Task: estimate the r2SCAN result for VNiP2 (No. 62).
Answer: dNN(Ni–P) 2.23 Å and dNN(V–P) 2.39 Å

Task: estimate the r2SCAN result for Sc4Pd3Au (R-3m).
Answer: dNN(Sc–Pd) 2.80 Å and dNN(Sc–Au) 2.89 Å

Task: estimate the r2SCAN result for Nb4BBi2 (No. 87).
Answer: shortest B–B distance 2.15 Å, dNN(Nb–B) 2.40 Å and dNN(Nb–Bi) 2.95 Å

Q: What does r²SCAN+rVV10 give for Pr2Ni2I (No. 63)?
A: The shortest Ni–Ni distance is 2.34 Å, the dNN(Pr–Ni) is 2.87 Å and the dNN(Pr–I) is 3.43 Å.

Q: What does r²SCAN+rVV10 give for Mg3CdBr8 (No. 166)?
A: The dNN(Mg–Br) is 2.68 Å and the dNN(Cd–Br) is 2.76 Å.

Task: estimate the r2SCAN result for Tl2ScInF6 (R-3).
Answer: dNN(Sc–F) 2.02 Å, dNN(In–F) 2.68 Å and dNN(Tl–F) 2.78 Å

Task: estimate the r²SCAN+rVV10 result for Eu11Cd6Sb12 (No. 12).
Answer: dNN(Cd–Sb) 2.78 Å, shortest Sb–Sb distance 2.90 Å and dNN(Eu–Sb) 3.19 Å

Q: What does r²SCAN+rVV10 give for RbLi2IBr2 (No. 11)?
A: The dNN(Li–Br) is 2.41 Å, the dNN(Li–I) is 2.80 Å and the dNN(Rb–Br) is 3.44 Å.

Task: estimate the r2SCAN result for TaCoSi (No. 62).
Answer: dNN(Co–Si) 2.27 Å and dNN(Ta–Si) 2.61 Å

Task: estimate the r2SCAN result for Ba2Pt6SnSb (No. 12).
Answer: dNN(Pt–Sb) 2.63 Å, dNN(Pt–Sn) 2.66 Å and dNN(Ba–Pt) 3.29 Å

Q: What does r2SCAN give for SrPtAsO6 (No. 149)?
A: The dNN(As–O) is 1.84 Å, the dNN(Pt–O) is 1.98 Å and the dNN(Sr–O) is 2.52 Å.

Q: What does r2SCAN give for La2RhSn6 (No. 38)?
A: The dNN(Rh–Sn) is 2.58 Å, the shortest Sn–Sn distance is 2.87 Å and the dNN(La–Sn) is 3.33 Å.